compound & system & theory & remark & molecular adsorption energy, E(surface + molecule) − E(surface) − E(molecule) [eV] \\
\hline
TiN(100) (clean surface) & bis(ethylcyclopentadienyl)ruthenium adsorbed on a full inhibitor layer of diethyl sulfide (bound by Et2S → C2H5S* + C2H5*; 2.2 per nm²), less one molecule per cell,, cell footprint 1.78 nm² & rev-vdW-DF2//r2SCAN+rVV10 & not checked against measurements & -1.06 \\
CpCo(CO)2-exposed amorphous SiO$_2$ (4.1 OH·nm⁻²) carrying O-Co(CO)$_2$* from reaction with O-H*, with CpH released & H2 adsorbed, cell footprint 1.45 nm² & HSE06-D3(BJ)//r2SCAN+rVV10 & not checked against measurements; one patch of a glass that a learned potential made; the precursor's own reaction is doubtful; the slab has a lower form & -0.05 \\
clean, unfunctionalized surface of amorphous HfO$_2$ & methoxo(methyl)bis(methylcyclopentadienyl)hafnium adsorbed, cell footprint 1.19 nm² & rev-vdW-DF2//r2SCAN+rVV10 & this method missed its lab check on desorption; crowded by its periodic images; one patch of a glass that a learned potential made; the adsorbed molecule has a nearly broken bond & -2.34 \\
clean tungsten (110) surface & (cyclopentadienyl)tris(dimethylamido)hafnium adsorbed on a full inhibitor layer of ethanethiol (bound by EtSH → C2H5S* + ½ H2; 6.1 per nm²), cell footprint 1.48 nm² & optB88-vdW//r2SCAN+rVV10 & not checked against measurements & -0.74 \\
clean copper (111) surface & HfCl4 adsorbed on a full inhibitor layer of butyltrihydroxysilane (bound by Si(nBu)(OH)3 → SiC4H11O3* + ½ H2; 5.4 per nm²), cell footprint 1.48 nm² & r2SCAN+rVV10 & not checked against measurements; the reference layer relaxed to a lower form & -0.32 \\
clean ruthenium (10$\bar{1}$0) surface & tetrakis(dimethylamido)hafnium adsorbed, cell footprint 0.92 nm² & RPBE//r2SCAN+rVV10 & not checked against measurements; crowded by its periodic images; its electronic state is in doubt; r2SCAN+rVV10's magnetism here may be an artefact & -0.67 \\